CuO3Ti (space group Cc, No. 9); r2SCANh; volume: 10.2 Å³ per atom